Computed values

With PBE, we obtain for N₅Nb₂Ta₂Zr (space group #160) a density of 10.67 g/cm³ and a mean distance to the nearest neighbour of 2.207 Å. With PBEsol, we obtain for CoPd₂Si₆ (space group #164) an energy of formation of -0.4 eV per atom.